DFT results

Calculations on Y2NiPd7P4 [P-1] (close pair) with HSE06 hybrid DFT (remark: doubtful: it includes the strain energy of another functional's geometry) yield an interaction energy of the pair (negative for attraction) of -0.047 eV. Calculations on tetragonal Fe₁₀B₄GaGe [I422] with MACE-MPA-0 (machine-learned potential) yield a volume of 10.1 Å³/atom. With HSE06 hybrid DFT, we obtain for a S_O center (site 3 of 4) in triclinic CuAg₂AsO₄ [P1] (substituted fraction x = 1/16) a theoretical widest gap near the Fermi level of 0.959 eV and a theoretical gap between filled and empty levels of 0.959 eV. Calculations on a Cl_S center (site 3 of 5) in trigonal Sn₃Zr₂S₅Se₅ [P3m1] (substituted fraction x = 1/15) with DFT-LDA (remark: doubtful) yield a net spin moment of the cell of 0.000 μB and a largest spin moment on one atom of 0.000 μB. Calculations on an orthorhombic Al₃Ga₂P₃Sb₂(100) slab [Imm2] (8.1 Å thick) with DFT (PBEsol) yield an electron affinity of 4.27 eV. With SCAN+rVV10, we obtain for a sheet of rhombohedral SnTe₂ [R3̄m] (1 layer thick) a density of states within about 0.2 eV of the Fermi level of 0.374 states/eV per atom. Calculations on the (010) surface of Pt2AuZn6 [C2/m] (5.7 Å film) with HSE12s (remark: doubtful: it includes the strain energy of another functional's geometry) yield a surface energy of 1.25 J/m2. With r²SCAN+SOC, we obtain for a hexagonal CuHf₆As₂(101̄0) slab [P6̄2m] (19.0 Å thick) (remark: doubtful: it includes the strain energy of another functional's geometry) a surface energy of 1.82 J/m2. With WC, we obtain for Li3NdBi2 [P-3m1] a density of states within about 0.2 eV of the Fermi level of 2.886 states/eV per atom, a spin polarisation near the Fermi level of 95.68 % and a largest spin moment on one atom of 3.306 μB. With optB88-vdW, we obtain for a Cu_Sn[0] center (next to 2 Au, 2 Cu and 8 Pd) in orthorhombic Sn₃Cu₂AuPd₆ [Pmmm] (24-atom supercell) a density of states within about 0.4 eV of the Fermi level of 0.350 states/eV per atom. With HSE06 hybrid DFT, we obtain for a V_Zr[0] center (site 1 of 2) in orthorhombic Bi₂Ni₄Zr₃Sb₂ [Fmm2] (33-atom simulation cell, with respect to the elemental phases) (remark: doubtful: it includes the strain energy of another functional's geometry) a formation energy of 4.59 eV. Calculations on an As_N center in rhombohedral Y₂NO [R3̄m] (substituted fraction x = 1/7) with AM05 yield a density of states within about 0.4 eV of the Fermi level of 0.263 states/eV per atom. Calculations on a cubic GaRh₂Mn(110) slab [Fm3̄m] (8.4 Å thick) with r2SCAN meta-GGA yield a density of states within about 0.2 eV of the Fermi level of 0.622 states/eV per atom, a spin polarisation near the Fermi level of 29.47 % and a largest spin moment on one atom of 4.220 μB. Calculations on Al substituting for Si in ScHf2Si2 [P4/mbm] (1 in 12) with DFT (PBEsol) yield a density of states within about 0.4 eV of the Fermi level of 0.809 states/eV per atom. Calculations on the (101) surface of Mg4GaSn [P4/mmm] (7.6 Å film) with SevenNet-l3i5 (machine-learned potential) yield a surface energy of 0.41 J/m2. With r2SCAN meta-GGA, we obtain for a Hᵢ[0] center in monoclinic InZnSr₆ [C2/m] (32-atom simulation cell, with respect to the elemental phases) a formation energy of -0.78 eV. Calculations on a monoclinic SnSr₅Se₆(010) slab [C2/m] (19.6 Å thick) with r2SCAN meta-GGA yield an ionization potential of 3.63 eV. Calculations on a V_Ga[0] center (4-fold site) in tetragonal AlGa₃Pd₄La₂ [P4̄m2] (30-atom supercell) with r2SCAN meta-GGA yield a mean outward shift of the defect site's first shell of neighbours of -0.180 Å and a largest shift of a host atom of 0.186 Å. With HSE06 hybrid DFT, we obtain for monoclinic Zr₅HfC₃O₂ [Cm] a density of states within about 0.4 eV of the Fermi level of 0.234 states/eV per atom and an energy of mixing from Zr6C3O2 and Hf6C3O2 in the C2/m structure of -3.282 meV/atom. Calculations on Ta2W2S3Se5 [Cm] with r²SCAN+D3(BJ) yield a volume of 20.4 Å³/atom. With DFT (PBEsol), we obtain for an orthorhombic Ba₃SiI₂(010) slab [Fddd] (10.4 Å thick) a surface energy of 0.29 J/m2. With HSE06 hybrid DFT, we obtain for an Au_Zn center (site 2 of 5) in trigonal Zn₅MgTe₆ [P3m1] (substituted fraction x = 1/15) (remark: doubtful) a theoretical widest gap near the Fermi level of 1.901 eV, a net spin moment of the cell of 0.000 μB and a largest spin moment on one atom of 0.000 μB. Calculations on a V_K[0] center in orthorhombic LiK₂As [Cmcm] (32-atom simulation cell, with respect to the elemental phases) with r²SCAN+D4 yield a formation energy of 1.65 eV. With PBEsol+DMFT, we obtain for orthorhombic Ti₂WNbO₈ [Pmmm] a largest lasting moment of a d shell in the paramagnet of 0.114 μB and a largest instantaneous moment of a d shell of 1.405 μB.